First-principles data

- (30-32) twin boundary in WC-type WC: LAK + Landauer transport (remark: the same calculation in r2SCAN missed its lab check on pure metals' clean boundaries) resistance–area product (RA) 10.9 fΩ m², mean electron reflectance 69.5 %, specific Landauer conductance (per unit area) 0.06366 ×10¹⁵ S/m²
- the Σ3 (11-1)/(-1-15)[1-10] asymmetric tilt grain boundary in bcc Nb: LAK + Landauer transport (remark: the same calculation in r2SCAN missed its lab check) resistance–area product (RA) 0.464 fΩ m², average electron reflection coefficient, incident from the (11-1) grain 45.9 %, average electron reflection coefficient, incident from the (-1-15) grain 47.1 %, specific Landauer conductance (per unit area) 1.003 ×10¹⁵ S/m²
- bcc Mo(110) / C2/m CuAl(010) junction, sequence from the lowest layer up, 19:2 near-coincidence of surface cells, strains within 0.6%, 2° rotation between one crystal's close-packed rows and the next's: r²SCAN + Landauer transport (remark: this method missed its lab check on sharp joins of pure metals; an idealized interface) resistance–area product (RA) 1.97 fΩ m², mean electron reflection probability for incidence from the lower Mo 72.9 %, mean electron reflection probability, upper CuAl side 50.4 %, specific Landauer conductance (per unit area) 0.3128 ×10¹⁵ S/m²
- two hcp ruthenium(0001) electrodes joined by 3.5 nitrogen atoms per square nanometre, lower layer first, close-packed rows parallel: PBEsol + Landauer transport (remark: the same calculation in r2SCAN missed its lab check on sharp joins of pure metals; an idealized interface) resistance–area product (RA) 0.473 fΩ m², mean electron reflectance 44.4 %, specific Landauer conductance (per unit area) 0.9394 ×10¹⁵ S/m²
- asymmetric 22.6° grain boundary (13 -11 3)/(7 13 -9) (Σ13) in L12 Al3Sc: r²SCAN + Landauer transport (remark: this method missed its lab check on pure metals' clean boundaries; a form of nearly equal energy has another resistance) resistance–area product (RA) 1.52 fΩ m², average electron reflection coefficient, incident from the (13 -11 3) grain 46.6 %, average electron reflection coefficient, incident from the (7 13 -9) grain 45.5 %, specific Landauer conductance (per unit area) 0.3024 ×10¹⁵ S/m²
- the C11b WSi2(110) / 4 atomic planes of hcp Ru(0001) / C11b WSi2(110) junction, listed from the bottom up, matched at 1:3:1 surface cells, strained by up to 2.5%, close-packed rows parallel: PBEsol with spin–orbit coupling + Landauer transport (remark: the same calculation in r2SCAN missed its lab check on sharp joins of pure metals; an idealized interface; sensitive to the cell, as the crystal has few channels; a lower structure may exist) resistance–area product (RA) 13.6 fΩ m², mean electron reflectance 64.6 %, specific Landauer conductance (per unit area) 0.04751 ×10¹⁵ S/m²
- (118)[1-10] symmetric tilt GB in C11b-structure MoSi2: LAK + Landauer transport (remark: the same calculation in r2SCAN missed its lab check on pure metals' clean boundaries; sensitive to the cell, as the crystal has few channels) resistance–area product (RA) 10.9 fΩ m², mean electron reflectance 56.0 %, specific Landauer conductance (per unit area) 0.05113 ×10¹⁵ S/m²
- the asymmetric 61.9° grain boundary (1 -5 5)/(-7 -1 1) (Σ17) in fluorite CoSi2: PBEsol + Landauer transport (remark: the same calculation in r2SCAN missed its lab check on pure metals' clean boundaries; may depend on the cell's size; a form of nearly equal energy has another resistance; may not be converged) resistance–area product (RA) 2.86 fΩ m², average electron reflection coefficient, incident from the (1 -5 5) grain 69.8 %, average electron reflection coefficient, incident from the (-7 -1 1) grain 69.6 %, specific Landauer conductance (per unit area) 0.2437 ×10¹⁵ S/m²